DFT results

monoclinic In2Ge2O7, -3.6% biaxial strain parallel to (100), zero out-of-plane strain / TM / energy relative to the unstrained cell: 36.73 meV/atom / mean in-plane stress, positive in tension: -12.29 GPa
beta-cristobalite SiO2 (I-42d), -2.4% isotropic strain within the (100) plane / PET-MAD-S 1.6 (machine-learned potential) / energy relative to the unstrained cell: 6.111 meV/atom / mean in-plane stress, positive in tension: -2.766 GPa
Pb5MgSe3Te3 (P3m1), -1.5% biaxial strain in the (11-20) plane / GFN1-xTB (tight binding) / energy relative to the unstrained cell: 4.269 meV/atom / mean in-plane stress, positive in tension: -1.717 GPa
rhombohedral CdBi2S4 (R-3m), uniaxial strain ε = +1.5% along [1-100] / MACE-MPA-0+D3(BJ) (machine-learned potential) / energy relative to the unstrained cell: 1.104 meV/atom / uniaxial stress, positive in tension: 0.981 GPa
tetragonal CaAg2Si2 (I4/mmm), -1.2% isotropic strain within the (100) plane / SevenNet-0 (machine-learned potential) / energy relative to the unstrained cell: 2.000 meV/atom / mean in-plane stress, positive in tension: -1.419 GPa
monoclinic Ba6SSe3Te2 (C2/m), -2.4% biaxial strain parallel to (100), zero out-of-plane strain / r²SCAN / energy relative to the unstrained cell: 15.21 meV/atom / mean in-plane stress, positive in tension: -2.720 GPa
TaNbAs2 (Imm2), +2.4% biaxial strain in the (001) plane / HSE / energy relative to the unstrained cell: 20.35 meV/atom / mean in-plane stress, positive in tension: 7.987 GPa
V3W5 (Im-3m), -1.2% uniaxial strain along [111] / GGA-PBEsol (remark: doubtful) / energy relative to the unstrained cell: 2.166 meV/atom
trigonal Li2SnF6 (P321), +2% biaxial strain parallel to (10-10), zero out-of-plane strain / r²SCAN / energy relative to the unstrained cell: 2.670 meV/atom / mean in-plane stress, positive in tension: 1.762 GPa
tetragonal FeRh4AuGa2 (P4/mmm), -3% isotropic strain within the (001) plane / PET-OMat-S (machine-learned potential) (remark: doubtful: it relaxed to a cell whose proportions differ from the given one's by over 8%) / energy relative to the unstrained cell: 5.899 meV/atom / mean in-plane stress, positive in tension: -1.816 GPa
CoNi3Cu2 (P3m1), +2.4% uniaxial strain along [11-20] / PET-OMat-S (machine-learned potential) / energy relative to the unstrained cell: 3.852 meV/atom / uniaxial stress, positive in tension: 4.446 GPa
tetragonal ordered Hf0.5Ti0.5O2 (P-421m), +1.6% isotropic strain within the (001) plane / GGA-PBEsol / energy relative to the unstrained cell: 6.077 meV/atom / mean in-plane stress, positive in tension: 5.566 GPa
orthorhombic Pb4Sn3S7 (Imm2), uniaxial strain ε = -1.5% along [100] / PET-OMat-S (machine-learned potential) / energy relative to the unstrained cell: 0.934 meV/atom / uniaxial stress, positive in tension: -0.752 GPa
monoclinic Sr4NbSb3O14 (Cm), -1% isotropic strain within the (001) plane / GGA-PBEsol / energy relative to the unstrained cell: 2.632 meV/atom / mean in-plane stress, positive in tension: -2.799 GPa
orthorhombic Ta3W2Mo3 (Immm), uniaxial strain ε = +2.4% along [010] / MACE-MPA-0 (machine-learned potential) / energy relative to the unstrained cell: 7.687 meV/atom / uniaxial stress, positive in tension: 6.173 GPa
La3NbO7 (Cmcm), +3.6% shear strain between [001] and [100] / GGA-PBEsol / energy relative to the unstrained cell: 5.411 meV/atom / shear stress: 3.280 GPa
orthorhombic CuAu5In2 (Pmm2), -1% isotropic strain within the (010) plane / GGA-PBEsol / energy relative to the unstrained cell: 1.040 meV/atom / mean in-plane stress, positive in tension: -0.852 GPa
fcc Ir, strained +3% in shear between [110] and [001] / PET-OMat-S (machine-learned potential) / energy relative to the unstrained cell: 10.24 meV/atom / shear stress: 7.572 GPa
tetragonal LaBiS (P4/nmm), -2.4% isotropic strain within the (001) plane / r²SCAN / energy relative to the unstrained cell: 20.09 meV/atom / mean in-plane stress, positive in tension: -4.936 GPa
MnAl2Ge (Cmcm), -3% biaxial strain in the (010) plane / PET-OMat-S (machine-learned potential) / energy relative to the unstrained cell: 18.54 meV/atom / mean in-plane stress, positive in tension: -7.034 GPa
Si5C2Sn3 (Cm), +2% uniaxial strain along [010] / SevenNet-0 (machine-learned potential) / energy relative to the unstrained cell: 2.088 meV/atom / uniaxial stress, positive in tension: 1.665 GPa
monoclinic CdZn4Se3Te2 (Cm), -0.8% isotropic strain within the (001) plane / r²SCAN / energy relative to the unstrained cell: 0.845 meV/atom / mean in-plane stress, positive in tension: -0.656 GPa
CdB2O4 (I4/m), -3.6% uniaxial strain along [001], other dimensions held / MACE-MPA-0 (machine-learned potential) / energy relative to the unstrained cell: 12.80 meV/atom / uniaxial stress, positive in tension: -10.21 GPa
BaAl2O4 (P6322), +2.4% uniaxial strain along [0001] / GGA-PBEsol / energy relative to the unstrained cell: 4.804 meV/atom / uniaxial stress, positive in tension: 4.504 GPa